Calculated properties

| Compound | Space group | Theory | Width of the transparency window above the lowest plasmon [eV] | Width of the hyperbolic energy window [eV] | C* value in CIELAB colour space | CIE L* | a* (+ red, − green) | b* |
|---|---|---|---|---|---|---|---|---|
| LiSrO | P4/nmm | r2SCAN | 0.55 | 1.24 | 14 | 38 | 9 | -10 |
| Sc3Zr3TaN8 | C2/m | r2SCAN | 1.02 | 0.15 | 23 | 45 | -1 | -23 |